First-principles data

When Ta6NbGa [Pm-3, cubic] is calculated with DFT (r2SCAN), the absorption cross section per unit volume of a small sphere in water from 400 to 700 nm is 13 μm²/μm³ and the absorption cross section per unit volume of a small sphere in water from 700 to 1350 nm is 3.2 μm²/μm³.
We ran DFT (r2SCAN) on Y2CuGa2 [P4/mbm, tetragonal] and found that its absorption cross section per unit volume of a small sphere in water from 400 to 700 nm is 19 μm²/μm³ and its absorption cross section per unit volume of a small sphere in water from 700 to 1350 nm is 5.6 μm²/μm³.